Simulation summary

RPBE//rev-vdW-DF2 gives chlorine adatom on the silicon-terminated Mo₃Si(110) surface (remark: the same calculation in rev-vdW-DF2 missed its lab check) an E_ads (negative if bound) of -2.87 eV and a formation energy referenced to gas-phase HCl and H₂ of -0.67 eV.
ωB97M-V//r²SCAN+rVV10 gives SiMe2Cl2 adsorbed on α-quartz SiO2(0001) with 9.7 geminal silanols per nm² (coverage 0.70 per nm², intact) (remark: the same calculation in r2SCAN+rVV10 missed its lab check) an adsorption energy E_ads (negative = exothermic) of -0.41 eV.
r²SCAN+rVV10 predicts that adsorption system of SiCl₄ on hydroxylated Al₂O₃(0001) (α phase), 15.3 bridging OH nm^-2 (coverage 0.73 per nm², intact) (remark: not checked against measurements) has an adsorption energy E_ads (negative = exothermic) of -0.45 eV.
optB88-vdW//rev-vdW-DF2 gives Ni(iPr-dad)2 adsorbed on Al/Ni-terminated NiAl(110) (iPr-dad: 1,4-diisopropyl-1,4-diazabutadiene) (remark: the same calculation in rev-vdW-DF2 missed its lab check) an E_ads (negative if bound) of -1.39 eV and a ΔEf [Ni(s), CH₄(g), NH₃(g), H₂(g) reference] of 14.02 eV.
optB88-vdW//rev-vdW-DF2 gives the CHCCHCO/Co(0001) adsorption system (remark: the same calculation in rev-vdW-DF2 missed its lab check) an E_ads (negative if bound) of -3.68 eV and a formation energy relative to CH₄(g), H₂O(g) and H₂(g) of 4.75 eV.
vdW-DF2 predicts that adsorbed H atom on the bare (110) surface of molybdenum (coverage 0.89 per nm²) (remark: the same calculation in r2SCAN+rVV10 missed its lab check) has an adsorption energy E_ads (negative = exothermic) of -2.95 eV and a binding energy relative to ½ H₂ (negative = more stable than ½ H₂) of -0.51 eV.
CCSD(T)-corrected RPA+rSE//r²SCAN+rVV10 gives RuCp2 adsorbed on Si(100)-(2×1), with one H on each dimer atom (coverage 0.85 per nm², intact) (remark: not checked against measurements) an adsorption energy E_ads (negative = exothermic) of -0.53 eV.
RPBE-D3//r²SCAN+rVV10 predicts that WF₆ on Si₀.₅Ge₀.₅(100)-(2×1):H, one H on every dimer atom (coverage 0.82 per nm², intact) (remark: not checked against measurements; the gap nearly closes, so it's sensitive to the cell and method; one random arrangement of the alloy) has an adsorption energy E_ads (negative = exothermic) of -0.38 eV.
RPBE//rev-vdW-DF2 predicts that Cl* on Si-terminated C54-TiSi₂(111) (Si precoverage 13.2 nm⁻²) (1.36 nm² cell) (remark: the same calculation in rev-vdW-DF2 missed its lab check on clean surfaces; the surface itself rearranges; an adsorbed state may be short-lived; the search may have missed a lower arrangement of the layer) has an E_ads (negative if bound) of -2.99 eV and a weakening of adsorption relative to the clean surface (positive if weaker) of -0.12 eV.
r²SCAN+rVV10//rev-vdW-DF2 predicts that NbH3Cp2 adsorbed on Si-terminated NbSi2(10-12) precovered with 4.9 I per nm² (2.05 nm² cell) (remark: the same calculation in rev-vdW-DF2 missed its lab check on clean surfaces; the surface itself rearranges) has an E_ads (negative if bound) of -1.19 eV and a weakening of adsorption relative to the clean surface (positive if weaker) of 0.45 eV.
RPBE-D3//r²SCAN+rVV10 gives acetylacetone (enol) adsorbed on fluorinated anatase TiO2(101), with 5.2 terminal F and 5.2 bridging F per nm² (coverage 0.86 per nm², intact) (remark: not checked against measurements; a bond of the surface opens) an adsorption energy E_ads (negative = exothermic) of -0.45 eV.
RPBE-D3//r²SCAN+rVV10 predicts that adsorbed SiCl₄ on β-Si₃N₄(101̄0) with surface densities of 4.5 nm⁻² NH₂ and 4.5 nm⁻² NH (coverage 0.76 per nm², intact) (remark: not checked against measurements) has an adsorption energy E_ads (negative = exothermic) of -0.67 eV.
rev-vdW-DF2 gives CH3CH2CH2CH3 adsorbed on Ru(10-15) (remark: this method missed its lab check) an E_ads (negative if bound) of -0.80 eV and a formation energy referenced to gas-phase CH₄ and H₂ of 1.16 eV.
ωB97M-V//r²SCAN+rVV10 predicts that adsorbed N₂H₄ on a fluorinated wz-ZnO (101̄0) surface carrying 11.9 F atoms per nm² (coverage 0.75 per nm², intact) (remark: not checked against measurements; the surface is metastable, as it has a lower form; a bond of the surface opens) has an adsorption energy E_ads (negative = exothermic) of -1.92 eV.
r²SCAN+rVV10//rev-vdW-DF2 gives AlBr on the mixed aluminum/scandium-terminated Al₃Sc (111) surface (remark: the same calculation in rev-vdW-DF2 missed its lab check) an E_ads (negative if bound) of -2.55 eV and a formation energy w.r.t. Al(s) + HBr(g) + H₂(g) of -1.81 eV.
rev-vdW-DF2//r²SCAN+rVV10 predicts that adsorption system of COS on hydroxylated HfO₂(1̄11) (monoclinic phase), 2.3 terminal and 2.3 bridging OH nm^-2 (coverage 0.76 per nm², intact) (remark: not checked against measurements; at best metastable, as a reacted form is lower in r2SCAN+rVV10) has an adsorption energy E_ads (negative = exothermic) of -0.48 eV.
r²SCAN+rVV10//rev-vdW-DF2 predicts that SiCl2 adsorbed on Co/Si-terminated CoSi2(110) (remark: the same calculation in rev-vdW-DF2 missed its lab check) has an E_ads (negative if bound) of -2.61 eV and a formation energy relative to HCl(g), SiH₄(g) and H₂(g) of -2.52 eV.
vdW-DF2 gives adsorbed H atom on the bare (111) surface of rhodium (coverage 1.01 per nm²) (remark: the same calculation in r2SCAN+rVV10 missed its lab check) an adsorption energy E_ads (negative = exothermic) of -2.66 eV and a binding energy relative to ½ H₂ (negative = more stable than ½ H₂) of -0.21 eV.
r²SCAN+rVV10 predicts that bis(N,N'-diisopropylacetamidinato)manganese adsorbed on bare Cu(111) (coverage 0.67 per nm², intact) (remark: this method missed its lab check; partly dissociated, with a bond stretched by over 18%) has an adsorption energy E_ads (negative = exothermic) of -2.01 eV.